r²SCAN+rVV10 gives a wurtzite-phase Al$_{0.67}$Sc$_{0.33}$N(0001) layer between two platinum (111) contacts held at the same potential (8 cation planes thick, ordered alloy with zigzag chains of the rarer cation, fcc Pt strained to fit the film, abrupt single-domain model, with Al in place of all the outermost cations at its top interface, polarized toward the top interface, planes counted from the interface that the polarization points away from) (remark: not checked against measurements) an out-of-plane component of the cation–anion relative polar displacement for cation layer 1 of 0.44 angstrom, an out-of-plane component of the cation–anion relative polar displacement for cation layer 2 of 0.51 angstrom, an out-of-plane component of the cation–anion relative polar displacement for cation layer 3 of 0.51 angstrom, an out-of-plane component of the cation–anion relative polar displacement for cation layer 4 of 0.51 angstrom, an out-of-plane component of the cation–anion relative polar displacement for cation layer 5 of 0.50 angstrom and an out-of-plane component of the cation–anion relative polar displacement for cation layer 6 of 0.49 angstrom. r2SCAN gives an O atom (neighbours Ga at 1.86 Å (which has 4 O), Ga at 1.88 Å (4 O), In at 2.20 Å (5 O); 2.41 Å from the defect) at an O vacancy (charge +2; the missing O was bonded to 2 Ga and 1 Zn; nearest metals Ga at 1.6 Å, Zn at 1.9 Å, Zn at 2.5 Å, Ga at 2.8 Å and Zn at 3.1 Å) in amorphous InGaZnO4 (remark: not checked against measurements; a learned potential made the glass; includes a lasting rearrangement of the glass; without the cell's charged background, about 0.2 eV higher per unit of positive charge; with the core hole its sign may differ) an initial-state ΔBE(O 1s) vs. the O mean in the defect-free film of 0.41 eV and an O 1s BE shift (initial state only, same atom, defective minus pristine) of 1.45 eV. rev-vdW-DF2//r²SCAN+rVV10 gives the reaction O-H* + WCl5 → O-WCl4* + HCl on a-SiO$_2$ slab with 4.1 surface OH per nm² (A = 1.45 nm² per cell) (remark: r2SCAN+rVV10 missed its lab check on barriers; a lower path may exist; one patch of a glass that a learned potential made; the saddle may be that of another motion; the slab has a lower form) a surface reaction barrier starting from the adsorbed state of 0.63 eV and a saddle-point energy relative to the isolated reactants of -0.36 eV. r²SCAN-D4//ωB97X-D3(BJ) predicts that gaseous CF3OH (name: trifluoromethanol) (remark: not checked against measurements) has an adiabatic electron affinity for forming the anion as weakly bound fragments of 0.83 eV and a vertical photodetachment energy of the anion (loosely associated fragments) of 3.06 eV. r²SCAN+rVV10 predicts that vacancy-compensated Al-doped HfO$_2$ (monoclinic, P21/c) with 12.5% Al on cation sites and 3.12% vacancies on O sites (ε$_{xx}$ = ε$_{yy}$ = 0% referred to the polar phase's (001) plane, this phase's own lowest-energy orientation, one SQS realization, Hf$_{28}$Al$_4$O$_{62}$) has an effective coordination number around Al of 5.4, an average bond length of Al of 1.927 angstrom, an effective coordination number around Hf of 6.5, an average bond length of Hf of 2.116 angstrom, an effective coordination number around O of 3.3 and an average bond length of O of 2.087 angstrom. r2SCAN gives a Zn atom (bonded to 4 O; to 5 O without the defect; 1.60 Å from the defect) at an O vacancy (charge 0; the missing O was bonded to 1 Ga and 2 Zn; nearest metals Ga at 1.5 Å, Zn at 1.6 Å, Zn at 1.7 Å, Zn at 3.2 Å and Ga at 3.3 Å) in amorphous In-Ga-Zn oxide (In:Ga:Zn = 1:1:2) (remark: such values missed their lab check; a learned potential made the glass) a ⁶⁷Zn quadrupolar coupling constant C_Q of 21.1 MHz and an EFG tensor asymmetry of 0.65. B2GP-PLYP-D3(BJ)//ωB97X-D3(BJ) predicts that the gas-phase dissociative electron attachment e⁻ + NbCl4(NHMe) → NbCl4 + NHMe⁻ (remark: not checked against measurements) has a 0 K thermochemical threshold energy of 2.45 eV. r²SCAN-D4//ωB97X-D3(BJ) predicts that the gas-phase abstraction Ru(dmbd)(CO)3 + OH → Ru(CH3C(CH2)C(CH2)CH2)(CO)3 + H2O (dmbd: 2,3-dimethylbutadiene) (remark: the same calculation in ωB97M-V missed its lab check on activation energies) has an enthalpy of the doublet transition state relative to the separated reactants at 298 K of -31.8 kJ/mol. PBEsol ΔSCF on r²SCAN+rVV10 geometries predicts that a Ru atom (in C8H10O2Ru; bonded to 6 C, and to 2 Co of the surface) of the adsorbed product of the step Ru(dmbd)(CO)3 → Ru(dmbd)(CO)2* + CO* (dmbd = 2,3-dimethylbutadiene) on bare Co(0001) slab (surface concentration Γ = 1.19 nm⁻²) (remark: not checked against measurements; the product may have lower forms; less sure for a transition metal in a compound) has a core-level Ru 3d5/2 binding-energy shift (relative to Ru bonded to 7 C in gaseous Ru(dmbd)(CO)3, after adding the adsorbate-free surface's work function) of -2.13 eV. r²SCAN on r²SCAN+rVV10 geometries gives an F atom (bonded to C, and to Si of the surface) of intact adsorbed CH3F on p(2×2) asymmetric-dimer reconstruction of clean Si(100) (surface concentration Γ = 0.85 nm⁻²) a F Bader charge (ground state) of -0.72 e. transition-state theory on r²SCAN+rVV10 gives the reaction Mo(MeCp)(CO)2(NO) → O* + C8H7MoNO2* (Mo(MeCp)(CO)2(NO) = dicarbonyl(methylcyclopentadienyl)(nitrosyl)molybdenum) at a full inhibitor layer of acetic acid (bound by AcOH → C2H3O2* + ½ H2; 7.4 per nm²), less one molecule per cell, on W(110) (clean surface) (1.48 nm² supercell, gas pressure 10 Pa) (remark: not checked against measurements; with estimated vibrations) an Arrhenius activation energy at 250 °C, relative to the adsorbed state of 1.51 eV, a log10 of the prefactor of the reaction from the adsorbed state in s⁻¹ at 250 °C of 8.9, a lg(k/s⁻¹) for the reaction starting from the adsorbed state, 250 °C of -5.7 and a log10 of the reaction probability at 250 °C of -20.0. HSE06 predicts that a W$_{\mathrm{Si}}$ center in 4H-SiC (lowest-energy structure taken separately for each charge) (remark: not checked against measurements) has a formation energy relative to the unstrained crystal at -1.5% hydrostatic volume strain, charge +1, Fermi energy at the valence band edge of 141 meV, a formation energy relative to the unstrained crystal at +1.5% hydrostatic volume strain, charge +1, Fermi energy at the valence band edge of -136 meV, a strain-induced shift in formation energy under -2% in-plane biaxial strain on (001), q = +1, E$_F$ = E$_{VBM}$ of 491 meV, a strain-induced shift in formation energy under +2% in-plane biaxial strain on (001), q = +1, E$_F$ = E$_{VBM}$ of -327 meV, a change in defect formation energy at -1% strain under uniaxial stress along [100] for charge state +1, most favorable orientation, Fermi level at the VBM of 128 meV and a change in defect formation energy at +1% strain under uniaxial stress along [100] for charge state +1, most favorable orientation, Fermi level at the VBM of -63 meV. HSE06 gives a Fe$_{\mathrm{i}}$ center in alpha-Al$_2$O$_3$ (R$\bar{3}$c, no. 167) (charge +1, spin 3/2, about Ci symmetry, nucleus: Al with 6 O at 1.84 to 1.97 Å, 3.68 Å from the atom with the most spin, mean of 2 alike) (remark: the sign means little, as η is near 1) an e²qQ/h of ²⁷Al of -2.36 MHz and an asymmetry parameter of the electric-field-gradient (EFG) tensor of 0.96. scalar-relativistic ωB97M-V predicts that an isolated neutral Ne–S atom pair (head-on approach along the lowest potential curve found, at the stated c.m. energy) (remark: not checked against measurements) has a minimum internuclear distance at a collision energy of 1000 eV of 0.3582 angstrom and a minimum internuclear distance at a collision energy of 3000 eV of 0.2201 angstrom. r²SCAN + T-matrix and Boltzmann transport predicts that a Ti$_{\mathrm{Zn}}$ center in ZnO (defects of charge +2 at 1×10²⁰ cm⁻³, no scattering by free electrons or holes, mean over crystal directions) (remark: this method missed its lab check on dopants that give free carriers) has a κ$_L$ (300 K, defect mass perturbation only) of 47.0 W/(m·K). scalar-relativistic PBE0 gives an isolated pair of neutral O and Cd atoms (lowest electronic state found, head-on collision, by centre-of-mass energy) (remark: not checked against measurements) a minimum internuclear distance at a collision energy of 1 eV of 1.590 angstrom, a minimum internuclear distance at a collision energy of 3 eV of 1.490 angstrom, a minimum internuclear distance at a collision energy of 10 eV of 1.321 angstrom, a minimum internuclear distance at a collision energy of 30 eV of 1.121 angstrom, a minimum internuclear distance at a collision energy of 100 eV of 0.876 angstrom and a minimum internuclear distance at a collision energy of 300 eV of 0.663 angstrom.